formula	space group	system	functional	result
titanium disilicide	#70	vacancy-assisted W migration, on Ti's site, paired with a vacancy of Ti, axes a < b < c	r²SCAN	tungsten Bader net charge in the minimum-energy state 0.12 e; magnetic moment of W in the lowest-energy state 0.0 μ_B; ΔV<sub>rel</sub> (ground state) -6.1 Å³; d<sub>min</sub>(W-Si) in the lowest-energy configuration 2.53 Å; d<sub>min</sub>(W-Ti) in the lowest-energy configuration 3.17 Å
first intermediate (IM1) in the aqueous reaction of the HF<sub>2</sub>⁻ ion with Si(NH<sub>2</sub>)<sub>2</sub>F-NHSiH<sub>3</sub> (silicon nitride cluster model, Si-N cleavage)	-	4 further explicit waters, etchant at 1 mol/L, associative path; at this point: adduct	B3LYP-D4/C-PCM	distance between the central Si and the leaving N 1.738 Å